{"formula": "bare Mo(110) versus amorphous SiO2 with 4.1 OH per nm²", "case": "initial uptake of TaCl5 after the inhibitor aniline (100 Pa; a full layer wherever it stays), precursor at 10 Pa", "xc": "transition-state theory on rev-vdW-DF2//r²SCAN+rVV10 (no better than guessing on published processes)", "remark": "this method missed its lab check on sticking probabilities; first steps on ideal surfaces, not a film's selectivity; one patch of a glass that a learned potential made; the slab has a lower form; this approach missed its lab check on selectivity", "log10 of the ratio of the uptake rate on Mo(110) to that on SiO2 at 250 °C": -7.8, "log10 of the ratio of the uptake rate on Mo(110) to that on SiO2 at 400 °C": -6.6, "log10 of the ratio of the uptake rate on Mo(110) to that on SiO2 at 550 °C": -5.8}